Simulation summary

Crystal, System, Theory, Remark, Result
self-localized holes in the peroxide configuration (q = +2) in an amorphous In-Ga-O network with 3 In to every 1 Ga, "on atoms up to a few Å from a valence-band-edge O atom initially bound to Ga at 2.03 Å and to In at 2.08 and 2.08 Å, Fermi energy at the conduction band edge, with respect to the perfect film", DD-PBE0, "a learned potential made the glass; not checked against measurements, and a related check on crystals missed; one site in one model", formation energy (charge +2) 2.99 eV
C(ads) on Ir(111) with an existing CH coverage of 7.8 nm⁻², cell cross-section 1.03 nm^2, optB88-vdW//rev-vdW-DF2, the same calculation in rev-vdW-DF2 missed its lab check on clean surfaces, formation energy (against CH4(g) and H2(g)) 2.35 eV; change in adsorption energy from the clean surface (positive if weaker) 0.89 eV
BH₂ on Mo(110) with 8.0 preadsorbed O atoms per nm², cell cross-section 1.12 nm^2, rev-vdW-DF2, this method missed its lab check on clean surfaces, formation energy (against BH3(g) and H2(g)) -1.79 eV; change in adsorption energy from the clean surface (positive if weaker) 0.67 eV
adsorbed cyclo[CH(SiCl)CHCHCHCH] on the Si-terminated TaSi₂(101̄2) surface, -, r2SCAN+rVV10//rev-vdW-DF2, the same calculation in rev-vdW-DF2 missed its lab check, "formation energy (against HCl(g), SiH4(g), CH4(g) and H2(g)) 4.34 eV"
SiCl₂CH₂CHCH₂ adsorbed at the (011) face of IrSi with Si termination (axis convention b < a < c), -, r2SCAN+rVV10//rev-vdW-DF2, "the same calculation in rev-vdW-DF2 missed its lab check; some starts fell apart, so it may be short-lived", "formation energy (against CH4(g), SiH4(g), HCl(g) and H2(g)) -1.15 eV"
CH2CH2CH2C adsorbed on Ru(0001), -, rev-vdW-DF2, this method missed its lab check, formation energy (against CH4(g) and H2(g)) 2.20 eV
F_O in amorphous In-Ga-Zn-O (In:Ga:Zn = 2:1:1), "O site originally coordinated by two Ga (1.86, 1.90 Å) and one In (2.05 Å), Fermi level at the CBM, referenced to ½F₂ and ½O₂", HSE06 (relaxed in HSE06), a learned potential made the glass; not checked against measurements; one site in one model; includes a lasting rearrangement of the glass, formation energy (charge -1) -0.52 eV
SiClI₂ adsorbate on the Co/Si-terminated CoSi(100) facet, -, RPBE//rev-vdW-DF2, the same calculation in rev-vdW-DF2 missed its lab check, "formation energy (against HCl(g), SiH4(g), HI(g) and H2(g)) -3.18 eV"
Ti(N(CH3)2)2Cp adsorbed on Si-terminated C49-TiSi2(021) (axes a < c < b), -, optB88-vdW//rev-vdW-DF2, "the same calculation in rev-vdW-DF2 missed its lab check; some starts fell apart, so it may be short-lived", "formation energy (against Ti(s), CH4(g), NH3(g) and H2(g)) 5.72 eV"
COH adsorbate on the N/Ti-terminated TiN(100) facet, -, RPBE//rev-vdW-DF2, the same calculation in rev-vdW-DF2 missed its lab check, "formation energy (against CH4(g), H2O(g) and H2(g)) 3.59 eV"
H₂_i molecule in a-In-Ga-Zn-O at an In:Ga:Zn atomic ratio of 1:3:6, "mean of sites neighboring voids, ε_F at the CBM, chemical potential set by H₂ gas", r²SCAN, a learned potential made the glass; not checked against measurements, "formation energy (charge 0, where H2 stays whole) 0.04 eV"
"F_i defect in amorphous In-Ga-Zn oxide, cation ratio In:Ga:Zn = 3:1:1", "site occupied as fluoride at defect charge -1, In cations 2.16, 2.25 and 2.49 Å from F, electron chemical potential at the CBM, ½F₂ reference state", HSE06 (relaxed in HSE06), a learned potential made the glass; not checked against measurements; one site in one model, formation energy (charge -1) -3.09 eV
CNH/ε-TaN(101̄1) (N-terminated surface), -, optB88-vdW//rev-vdW-DF2, the same calculation in rev-vdW-DF2 missed its lab check, "formation energy (against CH4(g), NH3(g) and H2(g)) 0.54 eV"
substitutional Cl at the O site in low-density amorphous InGaZnO₄ (ρ = 4.75 g/cm³), "oxygen position formerly bound to gallium (1.81 Å) and indium (2.05, 2.21 Å), electron chemical potential at the CBM, atomic references ½Cl₂ and ½O₂", DD-PBE0, "a learned potential made the glass; not checked against measurements; one site in one model; may include the glass's own relaxation; the ion has left its site, so it's more like an interstitial near a neutral vacancy", formation energy (charge -1) 0.62 eV
Ru(chd) adsorbed on Ru/Si-terminated CsCl-type RuSi(110), "chd: 1,3-cyclohexadiene", r2SCAN+rVV10//rev-vdW-DF2, the same calculation in rev-vdW-DF2 missed its lab check, "formation energy (against Ru(s), CH4(g) and H2(g)) 6.43 eV"
"F_i defect in amorphous In-Ga-Zn oxide, cation ratio In:Ga:Zn = 1:2:1", "fluoride site in the -1 state, F–cation distances 2.10 Å (Ga), 2.23 Å (In), 2.26 Å (In), E_F at the CB edge, vs. ½F₂", HISS, a learned potential made the glass; not checked against measurements; one site in one model, formation energy (charge -1) -3.80 eV
CH3O adsorbed on Al-terminated γ-TiAl(110), -, RPBE//rev-vdW-DF2, the same calculation in rev-vdW-DF2 missed its lab check, "formation energy (against CH4(g), H2O(g) and H2(g)) 0.47 eV"
"CoH(PF₃)₂ adsorbate on CoSi₂(111), Si-terminated", -, optB88-vdW//rev-vdW-DF2, the same calculation in rev-vdW-DF2 missed its lab check, "formation energy (against Co(s), HF(g), PH3(g) and H2(g)) -5.48 eV"
near-interface N vacancy in Al₂O₃/GaN(0001), "6.1 Å into the GaN from interface 2, the N face, (000-1), of GaN against Al2O3, at a site bonded to 4 Ga, Fermi level at the VBM of GaN, against N2 molecules", HISS, one site in one model; not checked against measurements, formation energy (charge +2) -0.03 eV; formation energy (charge +1) 1.07 eV; formation energy (charge 0) 4.62 eV; formation energy (charge -1) 8.24 eV
CH₃N(C)CHCN(CH₂)CH₃ adsorbed on the Co (0001) facet, -, RPBE//rev-vdW-DF2, the same calculation in rev-vdW-DF2 missed its lab check, "formation energy (against CH4(g), NH3(g) and H2(g)) 9.84 eV"
fluorine substituting for oxygen in amorphous indium gallium oxide with In:Ga = 1:2, "O site originally coordinated by three Ga at 1.88, 1.91 and 1.95 Å, Fermi level at the CBM, relative to ½F₂ and ½O₂", HSE06 (relaxed in HSE06), a learned potential made the glass; not checked against measurements; one site in one model, formation energy (charge +1) -0.42 eV
W(CH₃)₅ adsorbed on Si-terminated t-WSi₂(112), -, optB88-vdW//rev-vdW-DF2, the same calculation in rev-vdW-DF2 missed its lab check, "formation energy (against W(s), CH4(g) and H2(g)) 4.96 eV"
MoO(NH3) adsorbed on Mo/N-terminated β-Mo2N(001), -, rev-vdW-DF2, this method missed its lab check, "formation energy (against Mo(s), NH3(g), H2O(g) and H2(g)) -1.10 eV"
near-interface V_O at the 4H-SiC(0001)/Al₂O₃ interface, "3.1 Å into the amorphous Al2O3 from interface 2, the C face, (000-1), of 4H-SiC against Al2O3, at a site bonded to 3 Al, Fermi level at the VBM of 4H-SiC, against O2 molecules", r²SCAN, one site in one model; a nearby site is lower; a lower state of another sort isn't counted; not checked against measurements, formation energy (charge 0) 5.78 eV